C₂₆H₁₆N₄O₄ [P1̄]
functional: r2SCAN+rVV10
gap slope with pressure: -79.4 meV/GPa
calculated gap slope with log volume: 1.22 eV
calculated least direct gap slope with log volume: 1.04 eV
hydrostatic bulk modulus: 15.3 GPa

BaYMgNbO₆ [P1]
functional: DFT (r2SCAN)
gap slope with pressure: 10.9 meV/GPa
calculated gap slope with log volume: -1.52 eV
calculated least direct gap slope with log volume: -1.57 eV
hydrostatic bulk modulus: 139 GPa

NaTmS2 [R-3m]
functional: DFT (r2SCAN)
remark: 4f levels left out
gap slope with pressure: -45.9 meV/GPa
calculated gap slope with log volume: 2.33 eV
calculated least direct gap slope with log volume: 1.60 eV
hydrostatic bulk modulus: 50.8 GPa

Cs₄GeSiS₆ [Cm]
functional: r2SCAN+rVV10
gap slope with pressure: 32.1 meV/GPa
calculated gap slope with log volume: -0.59 eV
calculated least direct gap slope with log volume: -0.95 eV
hydrostatic bulk modulus: 18.3 GPa

Er₃CuGeS₇ [P6₃]
functional: DFT (r2SCAN)
remark: 4f levels left out
gap slope with pressure: 29.9 meV/GPa
calculated gap slope with log volume: -1.93 eV
calculated least direct gap slope with log volume: -1.93 eV
hydrostatic bulk modulus: 64.5 GPa

Bi₃ScO₆ [R3̄]
functional: DFT (r2SCAN)
gap slope with pressure: -40.8 meV/GPa
calculated gap slope with log volume: 3.04 eV
calculated least direct gap slope with log volume: 1.75 eV
hydrostatic bulk modulus: 74.5 GPa

LiH₂PO₂ [C2/m]
functional: r2SCAN+rVV10
gap slope with pressure: -57.0 meV/GPa
calculated gap slope with log volume: 0.67 eV
hydrostatic bulk modulus: 11.8 GPa

K₂MgSn₂S₆ [C2/m]
functional: r2SCAN+rVV10
gap slope with pressure: 9.8 meV/GPa
calculated gap slope with log volume: -0.39 eV
calculated least direct gap slope with log volume: -1.21 eV
hydrostatic bulk modulus: 40.1 GPa

Ca2HfTiO6 [P21/c]
functional: DFT (r2SCAN)
gap slope with pressure: 13.0 meV/GPa
calculated gap slope with log volume: -2.33 eV
calculated least direct gap slope with log volume: -2.33 eV
hydrostatic bulk modulus: 180 GPa

CaNi2O3(O2) [Pmmn]
functional: r2SCAN+U
gap slope with pressure: 41.1 meV/GPa
calculated gap slope with log volume: -3.88 eV
calculated least direct gap slope with log volume: -3.88 eV
log moment slope with log volume: 0.85
hydrostatic bulk modulus: 94.5 GPa

CoSb2O3Br2 [P-1]
functional: r2SCAN+U+rVV10
gap slope with pressure: -17.5 meV/GPa
calculated gap slope with log volume: 0.39 eV
calculated least direct gap slope with log volume: 0.13 eV
log moment slope with log volume: 0.00
hydrostatic bulk modulus: 22.2 GPa

Ba₂AlSbTe₅ [Cmc2₁]
functional: r2SCAN+rVV10
gap slope with pressure: -13.7 meV/GPa
calculated gap slope with log volume: 0.46 eV
calculated least direct gap slope with log volume: 0.30 eV
hydrostatic bulk modulus: 33.3 GPa